Computed values

crystal & symmetry & experimental value & functional & result \\
\hline
ferric titanate & C2/m, no. 12 & Fe2TiO5 (pseudobrookite, Cmcm): density 4.39 g/cm³ (mineral specific gravity) & r²SCAN+U & theoretical density 3.90 g cm⁻³; E$_{compound}$ − E$_{competing}$ phases 83 meV/atom \\
TaPtCu & Imm2 & - & r2SCAN & E$_{form}$ -0.44 eV per atom \\
molybdenum manganese iron silicide Mo$_{2}$Mn$_{2}$Fe$_{2}$Si$_{5}$ & Ibam, no. 72 & - & r2SCAN & total magnetic moment per atom 0.00 μ_B/atom \\
Ni$_{2}$SiTe$_{4}$ & P-3m1, no. 164 & - & r²SCAN+rVV10 & theoretical density 7.10 g cm⁻³; E$_{compound}$ − E$_{competing}$ phases 28 meV/atom; cohesive energy (E$_{coh}$) 3.74 eV per atom; Fermi-level density of states 0.44 per eV per atom \\